Calculated properties

| Formula | Space group | Case | Theory | Remark | Isotropic ²⁵Mg hyperfine coupling a [MHz] | Axial ²⁵Mg hyperfine coupling b (A∥ = a + 2b) [MHz] |
|---|---|---|---|---|---|---|
| magnesium oxide | #225 | pair made of F on the O site and H in an interstitial position (F(O)–H(i)), charge +1, spin 1/2, about C3v symmetry, nucleus: Mg with 1 H at 1.90 Å and 5 O at 1.99 to 2.16 Å, 1.9 Å from the atom with the most spin, mean of 3 alike | r2SCAN on HSE06 geometries | this charge is never the stable one; the isotropic part lacks core polarization | -0.34 | -0.88 |
| α-aluminum oxide | #167 | pair made of Mg on the Al site and N on the O site (Mg(Al)–N(O)), charge +3, spin 1/2, about C1 symmetry, nucleus: Mg with 5 O at 1.89 to 2.16 Å and 1 N at 2.11 Å, part of the defect, 2.11 Å from the atom with the most spin | hybrid DFT (HSE06) | the isotropic part lacks core polarization | 0.82 | -0.67 |